tetragonal Ag<sub>6</sub>InAl (P4/mmm) by OFR2 => density of states within about 0.4 eV of the Fermi level 0.316 states/eV per atom
Cu (Fm-3m), Cd substituting for Cu, 1 in 27 by PBEsol (remark: doubtful) => density of states within about 0.4 eV of the Fermi level 0.278 states/eV per atom
cubic Pd<sub>6</sub>Ag<sub>2</sub>B (Fm-3m), neutral V<sub>B</sub> center, supercell size: 36 atoms by vdW-DF3-opt2 (remark: doubtful) => density of states within about 0.4 eV of the Fermi level 0.730 states/eV per atom
Ni3Sn2Sb (Cmcm) by EV93 => density of states within about 0.4 eV of the Fermi level 0.483 states/eV per atom
rhombohedral Ti<sub>8</sub>C<sub>5</sub> (R-3m), Ge<sub>C</sub> center (site 3 of 3), 1/10 substitution by PBEsol (remark: doubtful: the average over energy may be far from the value at the Fermi level itself, and can even change the other way) => density of states within about 0.4 eV of the Fermi level 0.549 states/eV per atom
cubic MoCr<sub>4</sub>Pt (F-43m), neutral H<sub>i</sub> center, supercell size: 24 atoms by PBEsol => density of states within about 0.4 eV of the Fermi level 0.879 states/eV per atom
rhombohedral Sc<sub>2</sub>Mn<sub>3</sub>Al (R-3m), Mg<sub>Sc</sub> center, 1/8 substitution by r2SCAN+SOC => density of states within about 0.4 eV of the Fermi level 0.843 states/eV per atom
tetragonal Rb<sub>2</sub>WClBr<sub>5</sub> (I4mm) by optB88-vdW => density of states within about 0.4 eV of the Fermi level 0.817 states/eV per atom
trigonal Nb<sub>3</sub>S<sub>4</sub> (P-3m1), Zr<sub>Nb</sub> center (site 1 of 2), 1/12 substitution by rVV10 => density of states within about 0.4 eV of the Fermi level 0.323 states/eV per atom
tetragonal Mg<sub>5</sub>GaSn (P4/mmm), Hg<sub>Ga</sub> center, 1/8 substitution by PBEsol (remark: doubtful) => density of states within about 0.4 eV of the Fermi level 0.289 states/eV per atom
orthorhombic CoPtSn<sub>8</sub> (C222) by PBEsol => density of states within about 0.4 eV of the Fermi level 0.435 states/eV per atom
Y2Pt3PdGe4 (C222), Ni substituting for Pt (4-fold site), 1 in 9 by r2SCAN => density of states within about 0.4 eV of the Fermi level 0.447 states/eV per atom